Simulation summary

[HISS+SOC] Nb2N (Pnnm): density of states within about 0.2 eV of the Fermi level = 0.366 states/eV per atom
[AM05] hexagonal FeGa2Al6 (P-62m, No. 189): density of states within about 0.2 eV of the Fermi level = 0.307 states/eV per atom, spin polarisation near the Fermi level = 10.81 %, largest spin moment on one atom = 0.437 μB